4H-silicon carbide in P6₃mc, hexagonal, carbon-site vanadium, 4H polytype, quasi-cubic (k) C site, charge +3, V relaxed off the site, like an interstitial beside a vacancy, no free-carrier scattering, 1e20 defects/cm³, averaged over directions
functional: r2SCAN + T-matrix and Boltzmann transport
remark: this method missed its lab check on dopants that give free carriers; the defect's scattering is probably a little low
reduction of the lattice thermal conductivity at 300 K: 66 %
added thermal resistivity at 300 K: 4.4 m K/kW

gallium arsenide (GaAs), copper interstitial, charge +1, no free-carrier scattering, 1e20 defects/cm³
functional: PBEsol (partly with r2SCAN force constants) + T-matrix and Boltzmann transport
remark: the same calculation in r2SCAN missed its lab check on dopants that give free carriers; the defect's scattering is probably a little low; rough, as an atom is too loosely held to be harmonic; rough, as it relaxed to another structure than r2SCAN's; that move may be an artifact of one k-point
reduction of the lattice thermal conductivity at 300 K: 49 %
added thermal resistivity at 300 K: 27 m K/kW

zincblende boron arsenide, boron-site cobalt, charge -1, 3 unpaired electrons, no free-carrier scattering, 1e20 defects/cm³
functional: r2SCAN + T-matrix and Boltzmann transport
remark: this method missed its lab check on dopants that give free carriers; leaves out scattering by the defect's spin or reorientation
reduction of the lattice thermal conductivity at 300 K: 89 %
added thermal resistivity at 300 K: 5.5 m K/kW

α-alumina, aluminum-site palladium, charge +1, no free-carrier scattering, 1e20 defects/cm³, averaged over directions
functional: r2SCAN + T-matrix and Boltzmann transport
remark: this method missed its lab check on dopants that give free carriers; the defect's scattering is probably a little low
reduction of the lattice thermal conductivity at 300 K: 21 %
added thermal resistivity at 300 K: 6.9 m K/kW

magnesium oxide (MgO), magnesium-site rhodium, charge +1, no free-carrier scattering, 1e20 defects/cm³
functional: HSE06 (partly with r2SCAN force constants) + T-matrix and Boltzmann transport
remark: the same calculation in r2SCAN missed its lab check on dopants that give free carriers; the defect's scattering is probably a little low
reduction of the lattice thermal conductivity at 300 K: 21 %
added thermal resistivity at 300 K: 5.0 m K/kW

c-boron nitride, vacancy on the B sublattice, charge -3, no free-carrier scattering, 1e20 defects/cm³
functional: PBEsol (partly with r2SCAN force constants) + T-matrix and Boltzmann transport
remark: the same calculation in r2SCAN missed its lab check on dopants that give free carriers; the defect's scattering is probably a little low; a lower structure may have been missed; this charge state may not be the stable one
reduction of the lattice thermal conductivity at 300 K: 47 %
added thermal resistivity at 300 K: 1.0 m K/kW

indium gallium zinc oxide (ZnInGaO₄) in R3m, rhombohedral, gallium-site calcium, ordered model, charge -1, no free-carrier scattering, 1e20 defects/cm³, averaged over directions
functional: HSE06 (partly with r2SCAN force constants) + T-matrix and Boltzmann transport
remark: the same calculation in r2SCAN missed its lab check on dopants that give free carriers; the defect's scattering is probably a little low; the real, disordered material conducts heat much less well; probably a little high, from the phonon mesh
reduction of the lattice thermal conductivity at 300 K: 10 %
added thermal resistivity at 300 K: 4.5 m K/kW